First-principles data

When Hf0.5Zr0.5O2 in the tetragonal P42/nmc structure with Dy replacing 18.8% of the cations, charge-balanced by vacancies on 4.69% of the O sites (fully relaxed, single Hf13Zr13Dy6O61 SQS) is calculated with r2SCAN (remark: the same calculation in r2SCAN+rVV10 missed its lab check; the polar phase is strongly distorted; a more distorted form of the stress-free polar phase is lower; the tetragonal cell is distorted, and is tetragonal only on average; nearer to cubic than to tetragonal), the total energy difference with respect to the polar Pca2_1 polymorph is -67.3 meV per formula unit.